When the yttrium gallium oxide YGa3O6 (C2/c) is calculated with r2SCAN, the mass density is 5.68 g/cm^3 and the cohesive energy per atom is 5.51 eV per atom.
We ran r2SCAN on PbGe2O6 (012) (P21212) and found that its E_surf is 1.17 J/m^2.
We ran r2SCAN on Zr3TiMnRuO (F-43m) and found that its highest magnetic moment on any atom is 3.01 μB, its magnetisation μ_0M is 0.00 T, its spin polarization ratio at the Fermi energy (absolute value) is 0.00 % and its E(lowest non-FM order) − E(FM) is -24 meV per magnetic atom.
When Fe5Ga2O10 (C2) is calculated with r²SCAN+U, the magnetic moment per atom is 0.82 μB per atom.
We ran r²SCAN+rVV10 on Be2CON2 (P63mc) and found that its E_form is -1.18 eV per atom.
When LaVP2 (Cm) is calculated with r²SCAN+rVV10, the E_form is -1.30 eV per atom.
We ran r²SCAN+rVV10 on Ba2SrSiO (Pnma) and found that its E_form is -1.45 eV per atom.
When LiAlTiSe4 (I-4) is calculated with HSEsol, the calculated direct band gap is 2.76 eV, the calculated E_g (with SOC) is 2.31 eV, the mass density is 3.76 g/cm^3 and the energy above the lowest-energy combination of other phases is 165 meV per atom.
We ran HSE06 on the cesium manganese chloride Cs2MnCl7 (I4/mmm) and found that its calculated electronic band gap is 2.76 eV.
When BaTmCuFeO5 (P4mm) is calculated with r²SCAN+U, the bulk modulus is 121 GPa.
When the (113) surface of WGe2 (Pnma) is calculated with r2SCAN, the E_surf is 1.87 J/m^2.
We ran PBEsol on the (001) face of lanthanum cobalt carbide LaCoC (P42/mmc) (spin polarization neglected) and found that its E_surf is 1.45 J/m^2.
When the potassium thallium scandium sulfide K3TlSc2S6 (C2/m) is calculated with HSE06, the E_form is -1.49 eV per atom.
When Cu3Ge2Sb5 (P3) is calculated with r²SCAN+rVV10, the E_form is 0.05 eV per atom.
When the gold sulfide Au4S (P-1) is calculated with r²SCAN+rVV10, the calculated electronic band gap is 0.00 eV.
When Ba2Ru intermetallic (P-3m1) (double counting: fixed, bands: r2scan, kelvin: 600) is calculated with r²SCAN+DMFT at 600 K with a fixed double counting, the proportion of states on the magnetic ions at the poorer edge of the DMFT band gap, defined as 0 if the gap is absent or set by a broad band is 0.00 %.